Computed values

HSE06 predicts that a strontium-on-silver substitution in AgCuInGaTe$_4$ in I$\bar{4}$ has a trap level E$_t$ − E$_v$ (+/0) of 1.10 eV and a trap depth E$_c$ − E$_t$ (+/0) of 0.00 eV.